Calculated properties

An O atom (bonded to 1 In, 1 Ga and 2 Zn at 1.88 to 2.23 Å) in glassy InGaZnO4 (melt-quench model no. 3, without defects) was studied in r2SCAN (remark: such values missed their lab check; a learned potential made the glass), where its NQCC C_Q for ¹⁷O equals -2.95 MHz and its EFG asymmetry parameter η equals 0.80.